DFT results

[r2SCAN+rVV10] Sc3GaO (Pm-3m): formation energy = -1.70 eV per atom
[r2SCAN+rVV10] rhombohedral VSnS4 (R3m): net magnetic moment = 0.17 μB per atom